Simulation summary

Crystal; Space group; Method; Magnetization M [μB/atom]
Cu₂In₃Sn; P4/nmm; DFT (r2SCAN); 0.00
Rb₂Nb₃W₃O₁₄F₄; Pmm2; optB86b-vdW; 0.00